Cu3 Ga2 Ni3 (Pmmm, No. 47)
functional: r2SCAN meta-GGA
heat of formation: -0.2 eV/atom